When a defect pair of a silicon atom occupying a hafnium lattice site and a silicon atom occupying a hafnium lattice site (Si(Hf)–Si(Hf)) in hafnium dioxide (Pca21, no. 29) (charge +1, spin 1/2, about C1 symmetry, nucleus: Si with 4 O at 1.64 to 1.67 Å, part of the defect, 2.84 Å from the atom with the most spin) is calculated with r2SCAN on HSE06 geometries (remark: a lower, rearranged state exists; the electron may be partly the host's own; the isotropic part lacks core polarization), the Si-29 contact hyperfine constant is 3.95 MHz and the anisotropic part b of the silicon-29 hyperfine interaction (where A∥ = a + 2b) is -0.31 MHz.